Simulation summary

| Compound | Symmetry | Case | Theory | Result |
|---|---|---|---|---|
| half-Heusler HfNiSi | - | ε_biax = -0.75% in the (001) plane | PET-OMat-S (machine-learned potential) | lowest optical phonon at the zone centre (negative if imaginary) 244.0 cm⁻¹ |
| ScTe₂Sb₃Se | R3m | ε_biax = -3% in the (101̄0) plane | DFT-PBE | energy relative to the unstrained cell 10.90 meV/atom; mean in-plane stress, positive in tension -1.930 GPa |
| BiSb₃SeTe₅ | Cm | ε_biax = -4.5% in the (100) plane | PBE+D3 | volume 31.4 Å³ per atom |
| Mn₃WP₂As₂ | Pm | - | PET-OMat-S (machine-learned potential) | shear modulus (Hill average) 87.66 GPa; Young's modulus (Hill average) 213.2 GPa |